DFT results

Task: estimate the HISS result for hydrogen interstitial (H_i) in a-In-Ga-Zn-O with In:Ga:Zn = 1:1:4 (sample-averaged, Fermi level at the conduction band minimum (n-type limit), ½H2 reference) (remark: a learned potential made the glass; not checked against measurements).
Answer: defect formation energy at the lowest-energy site, q = +1 -0.77 eV and energy of formation at the most favourable site (charge -1, only the hydride included at -1) 0.18 eV

Task: estimate the r2SCAN on r2SCAN+rVV10 geometries result for a surface Cu atom (bonded to 9 Cu, and to Si of the adsorbate; level with the adsorbate-free surface's top heavy atom; one of 2 alike) beside reacted SiMe2Cl2 (split into C2H6ClSi (on Cu) and Cl (on Cu)) on pristine Cu(111) (adsorbed at a surface density of 1.14 × 10¹⁴ per cm²) (remark: other products may be lower).
Answer: atoms-in-molecules (AIM) charge on Cu in the ground state -0.02 e, final-state partial charge on Cu from Bader analysis, including the charge of the core hole 0.48 e and max–min spread in initial-state Cu 2p3/2 chemical shifts among like atoms 0.09 eV

Task: estimate the rev-vdW-DF2 result for gaseous C12H24Si3 (SMILES C[Si](C)(C)C#C[Si](C)(C)C#C[Si](C)(C)C) (from the crystal with space group Fdd2, 2 formula units per primitive cell).
Answer: total dipole moment 0.26 D and ⟨Si–C⟩ 1.863 Å

Q: What does LDA give for Si-doped m-Hf0.5Zr0.5O2 (P21/c), 6.25 cat% Si (-2% biaxial strain relative to the polar phase's (001) plane, lowest-energy orientation for this phase, one Hf15Zr15Si2O64 SQS cell) (remark: not checked against measurements; the monoclinic phase is strongly distorted)?
A: The tr(ε^S)/3 (static, relative) is 18.4, the static permittivity normal to the film at fixed strain, with its long axis along the film's normal and its twofold axis in the film's plane is 16.8, the direction-averaged optical permittivity is 5.05, the minimum principal static dielectric constant (clamped, constant strain) is 16.3, the intermediate principal static dielectric constant at constant strain is 17.4 and the maximum principal value of the clamped static dielectric tensor (constant strain) is 21.4.

Q: What does RPBE//rev-vdW-DF2 give for Al(CH3CH(CH2)CH3)3Cl on Al/Co-terminated CoAl(110) (remark: the same calculation in rev-vdW-DF2 missed its lab check)?
A: The reaction energy to form it from solid aluminum and gaseous CH4, HCl and H2 is 9.41 eV.

Task: estimate the harmonic transition-state theory on rev-vdW-DF2 result for the reaction Al(acac)Cl2* → Al(acac)Cl* + Cl* on Al/Ir-terminated IrAl(110) (acac: acetylacetonate) (remark: this method missed its lab check on barriers).
Answer: base-10 logarithm of the forward reaction rate constant in s⁻¹ at 200 °C 9.0, base-10 logarithm of the forward reaction rate constant in s⁻¹ at 300 °C 9.7, base-10 logarithm of the forward reaction rate constant in s⁻¹ at 400 °C 10.1, log10 of the reverse rate constant in s⁻¹ at 300 °C, per site at unit coverages 6.5 and log10 of the reactive sticking probability at 300 °C 0.0

Q: What does scalar-relativistic MP2 give for an isolated pair of neutral Cu and Rb atoms (lowest electronic state found, relative to the separate atoms) (remark: not checked against measurements)?
A: The interaction energy ΔE_int at 0.35 Å is 4719.0 eV, the interaction energy ΔE_int at 0.4 Å is 3282.2 eV, the interaction energy ΔE_int at 0.45 Å is 2359.1 eV, the interaction energy ΔE_int at 0.5 Å is 1719.2 eV, the interaction energy ΔE_int at 0.6 Å is 970.8 eV and the interaction energy ΔE_int at 0.7 Å is 548.9 eV.

Q: What does r2SCAN ΔSCF on r2SCAN+rVV10 geometries give for a Hf atom (in C12H27HfO3; bonded to 3 O, and to 3 O of the surface) of the adsorbed product of the step O-H* + Hf(OtBu)4 → O-Hf(OtBu)3* + tBuOH on hydroxylated (0001) surface of α-Al2O3 with a bridging OH density of 15.3 nm⁻² (adsorbed at a surface density of 0.73 × 10¹⁴ per cm²) (remark: not checked against measurements; the product may have lower forms; less sure for a transition metal in a compound)?
A: The core-level Hf 4f7/2 binding-energy shift (relative to Hf bonded to 4 O in gaseous Hf(OtBu)4) is -1.15 eV, the initial-state part of the Hf 4f7/2 shift (relative to Hf bonded to 4 O in gaseous Hf(OtBu)4) is -0.38 eV and the final-state (screening) part of the Hf 4f7/2 shift (relative to Hf bonded to 4 O in gaseous Hf(OtBu)4) is -0.77 eV.

Task: estimate the RPBE//r2SCAN+rVV10 result for the reaction N(g) → N(surface) on initially unpassivated aluminum (110) surface with nitrogen adsorbed to an areal density of 8.9 atoms/nm² (0.90 nm² supercell) (remark: r2SCAN+rVV10 missed its lab check; a rebuilt layer, which a real surface needn't reach).
Answer: avg. reaction energy, zero to current coverage -6.43 eV

Task: estimate the ωB97X-D3(BJ) result for the vapor-phase oxidative addition (OA) step W(CO)5 + HCl → WHCl(CO)5.
Answer: entropy of activation at 298 K and 1 bar (singlet pathway, from separated reactants) -131.6 J/(mol K) and ΔZPE‡ (singlet, relative to separated reactants) -2.0 kJ/mol

Task: estimate the ωB97M-V//ωB97X-D3(BJ) result for the gas-phase ion-pair formation e⁻ + FeMe → Fe⁺ + CH3⁻ + e⁻ (remark: not checked against measurements; unsure, as CCSD(T) disagrees; a ground state's spin is unsure).
Answer: thermodynamic threshold (T = 0 K) 9.91 eV

Q: What does transition-state theory on r2SCAN+rVV10 give for the reaction Si-H + H2O → Si-OH + H2 of one molecule with one Si-H bond in hydrogenated amorphous silicon carbonitride (a-SiCN:H, 39 at.% H, Si36N22C28H54 cell) (at one 1.48 Å bond picked for a low product, with the attacked Si bonded to 2 H, 1 N and 1 C, and the leaving H to 1 Si) (remark: not checked against measurements; the glass is a bond-switching model; may be several orders of magnitude too high; no tunnelling or back reaction)?
A: The intrinsic rate constant at 25 °C with the molecule in place at the bond (log10 of the value in s⁻¹) is -14.9 and the log10 of the reaction rate per bond in s⁻¹ at 25 °C, in equilibrium with the gas at 1 bar is -15.1.